compound, system, method, remark, result
the reaction CH3CH2I* → CH2CH2I* + H* on Ir(111) precovered with 2.9 PF3 per nm², 1.03 nm² cell, harmonic transition-state theory on optB88-vdW//rev-vdW-DF2, the same calculation in rev-vdW-DF2 missed its lab check on clean surfaces' barriers, log10 of the forward rate constant in s⁻¹ at 200 °C 0.4; log10 of the forward rate constant in s⁻¹ at 300 °C 2.4; log10 of the forward rate constant in s⁻¹ at 400 °C 3.8; base-10 logarithm of the per-site reverse rate constant in s⁻¹ at 300 °C and unit coverages 4.4
the reaction Ru(C6H6)(chd)* + O* → Ru(C6H6)* + cyclo[CH(O)CH2CH2CHCHCH]* on Ru(10-11), "chd: 1,3-cyclohexadiene", harmonic transition-state theory on r2SCAN+rVV10//rev-vdW-DF2, "the same calculation in rev-vdW-DF2 missed its lab check on barriers; the path may rise further; only an estimate, as no saddle converged", log10 of the forward reaction rate per site in s⁻¹ at unit coverages and 200 °C -2.0; log10 of the forward reaction rate per site in s⁻¹ at unit coverages and 300 °C 0.7; log10 of the forward reaction rate per site in s⁻¹ at unit coverages and 400 °C 2.7
decomposition of surface-bound HCOOH to surface-bound HCOO and H on Mo(321) with 7.2 coadsorbed Cl atoms per nm², slab cell with a surface area of 1.11 nm², harmonic transition-state theory on r2SCAN+rVV10//rev-vdW-DF2, "the same calculation in rev-vdW-DF2 missed its lab check on clean surfaces' barriers; the layer rearranges into a higher form than its reference, and a lower one may exist", log10 of the forward rate constant in s⁻¹ at 200 °C 9.9; log10 of the forward rate constant in s⁻¹ at 300 °C 10.7; log10 of the forward rate constant in s⁻¹ at 400 °C 11.2
the reaction CHCCHCH(O)CC* → CHCCHCHO* + C2* on Rh(100), -, harmonic transition-state theory on optB88-vdW//rev-vdW-DF2, the same calculation in rev-vdW-DF2 missed its lab check on barriers; the saddle has no imaginary mode on a rigid slab, log10 of the forward rate constant in s⁻¹ at 200 °C 4.9; log10 of the forward rate constant in s⁻¹ at 300 °C 6.5; log10 of the forward rate constant in s⁻¹ at 400 °C 7.6; base-10 logarithm of the per-site reverse rate constant in s⁻¹ at 300 °C and unit coverages 5.5